DFT results

1. polar orthorhombic Hf<sub>0.5</sub>Zr<sub>0.5</sub>O<sub>2</sub> (space group Pca2₁), (011) film, in-plane biaxial strain -2%, a single quasi-random Hf<sub>16</sub>Zr<sub>16</sub>O<sub>64</sub> configuration, best (lowest) unconstrained path found for reversing P in 32 f.u.: HSE06 on r2SCAN+rVV10 geometries (remark: not checked against measurements; the path passes a structure below both polar states) polarization reversal barrier 24.9 meV per formula unit